{"compound": "Zr3PoCl7", "space_group": "P1", "method": "HSE", "computed band gap [eV]": 1.2}
{"compound": "In2Pt4La3Ge2", "space_group": "P-3m1", "method": "r²SCAN", "ε2^inter(3 eV)": 10, "ε2^inter(5 eV)": 7.2}